Simulation summary

RPBE run on Sc2CO (I4_1/amd) finished: DFT-RPBE adsorption energy E_ads of H = -0.63 eV, DFT-RPBE adsorption energy E_ads of O = -0.56 eV
r2SCAN run on calcium ruthenium chloride (Ca2RuCl6) (C2/m) finished: mean atomic volume = 26 Å^3/atom
r2SCAN run on La3Tm2Ru2 intermetallic (C2/c), (100) surface plane finished: work function = 2.7 eV
r2SCAN run on sodium palladium silicide (NaPd4Si4) (I4/m) finished: enthalpy of formation = -0.4 eV/atom
r2SCAN+D4 run on P4S10 (P-1) finished: density ρ = 2.08 g/cm^3, decomposition energy (negative if stable) = -8 meV per atom [measured: density 2.09 g/cm³ (290 K, triclinic)]
r2SCAN run on TaZrBaKO6 (P4/nmm) finished: enthalpy of formation = -3.3 eV/atom
r2SCAN run on YZr2Mo4Ge2Si2 (Immm) finished: incompressibility = 160 GPa
r2SCAN run on GaBi2TlLi8O12 (P2) finished: density ρ = 6.44 g/cm^3, cohesive energy (E_coh) = 4.01 eV/atom
r2SCAN run on MgNbIrZn intermetallic (F-43m) finished: enthalpy of formation = -0.4 eV/atom
r2SCAN+rVV10 run on Sn3Se2S (Pnma) finished: magnetization M = 0.0 μB/atom
HSE06 run on PbSn3O8 (P-421m) finished: calculated VBM–CBM gap = 1.9 eV
r2SCAN, against HSE06's band edges run on Ti3GaNdPb2SrO12 (P1), Al dopant on a Ti site (Al_Ti) (remark: 4f levels left out) finished: ionization energy of the deepest defect level, measured from the nearer band edge = 0.55 eV, dopant acceptor level above the VBM = 0.55 eV
r2SCAN run on Ta7Ru16Al9 intermetallic (Fm-3m), (110) surface plane finished: surface formation energy = 2.8 J m⁻²
r2SCAN run on cobalt beryllium silicide (Co2BeSi) (Fm-3m) finished: enthalpy of formation = -0.5 eV/atom
r2SCAN run on Al2MgAs2Te (Cmc2_1) finished: magnetization M = 0.0 μB/atom
r2SCAN0 run on MgBeAl2Si2N6 (P1) finished: enthalpy of formation = -1.5 eV/atom
r2SCAN run on tin telluride (SnTe2) (P-3m1), (01-12) surface plane finished: surface formation energy = 0.2 J m⁻²
r2SCAN run on zirconium tantalum sulfide (ZrTaS) (P4/nmm) finished: density ρ = 9.15 g/cm^3, decomposition energy (negative if stable) = 117 meV per atom, cohesive energy (E_coh) = 6.66 eV/atom, electronic DOS g(EF) = 0.42 per eV per atom
r2SCAN run on niobium silicide (Nb5Si3) (I4/mcm), (310) surface plane finished: surface formation energy = 2.6 J m⁻²
r2SCAN run on C11b PdZr2 finished: calculated VBM–CBM gap = 0.0 eV
r2SCAN run on Cu2NiIn intermetallic (Cmcm) finished: incompressibility = 143 GPa
PBEsol run on HgTi4Hf2C4Cl3 (P-3m1) finished: magnetization M = 0.0 μB/atom
r2SCAN run on rutile GeO2 (P4_2/mnm), (110) surface plane finished: valence band maximum below the vacuum level = 8.3 eV
r2SCAN run on SnBaNaSbO6 (F-43m), (110) surface plane finished: valence band maximum below the vacuum level = 6.5 eV
G0W0@r2SCAN run on titanium tantalum tungsten oxide (Ti3Ta2WO14) (P2_1/m) finished: bandgap calculated with G0W0 = 2.72 eV
r2SCAN run on ZnIr2S4 (Pnma) finished: magnetization M = 0.0 μB/atom
r2SCAN, of the electrons alone, at long wavelengths run on indium gallium oxide (InGaO3) (R3c) finished: real part of the refractive index = 2.072, birefringence Δn = 0.054
r2SCAN run on NiZr2Te2 (R-3m) finished: calculated VBM–CBM gap = 0.0 eV
r2SCAN+rVV10 run on Sn3Mg5Si2P10 (I-4) finished: enthalpy of formation = -0.4 eV/atom
r2SCAN run on strontium tin fluoride (SrSnF6) (P-31c) finished: interband spacing to the next-higher band at the electron band edge = 0.95 eV, minimum splitting between the top two valence bands near the VBM = 0.00 eV, lowest hole effective mass in any crystal direction = 41.83 m_e, depth of the highest opposite-spin valence state below the valence band maximum = 0.00 eV, energy separation between the highest and second-highest valence bands at the VBM k-point = 0.00 eV
r2SCAN run on TaMnO2N (Cc), (010) surface plane finished: ΔE_ads of undissociated H2 at the r²SCAN level = -0.22 eV
r2SCAN run on Zn4GeS6 (I-42d), (110) surface plane finished: surface formation energy = 0.6 J m⁻²